PBE0@PBE predicts that the (1 1 0) surface plane of theta-Al$_{2}$O$_{3}$ (8.6 Å slab) has a calculated band gap of 5.7 eV. Experiment gives bulk Al2O3 (θ, C2/m) a band gap of 7.4 eV.
PBE0@PBE gives the (0 0 1) surface plane of GeSiO$_{4}$ (space group P2$_{1}$/c, #14) (4.7 Å slab) an electron affinity of 3.0 eV.
PBE gives a sheet of 3R-MoS2 (space group R3m) (1 layer) (remark: doubtful: it includes the strain energy of another functional's geometry) an energy of formation of -0.9 eV/atom.
r²SCAN predicts that the (010) surface of Ni2Ge (space group Pnma) (7.7 Å film) (remark: doubtful: it includes the strain energy of another functional's geometry) has a surface energy of 1.8 J/m2.
PBEsol predicts that the (11$\bar{2}$0) surface plane of AgCuAl$_{3}$ (space group P3m1, #156) (4.2 Å slab) has a surface energy of 1.0 J/m2.
HSE06@PBE gives ZnCdTe2 (space group Fdd2) a calculated band gap of 1.8 eV.
r²SCAN predicts that Sn substituting for Al (6-fold site) in Sc3YAl2N6 (space group C2) (1 in 6) has a substitution energy of 3.6 eV.
PBE predicts that a (110)-oriented film of AlSb (ca. 9 Å thick, outermost antimony exchanged for phosphorus) has an ionization energy of 5.1 eV.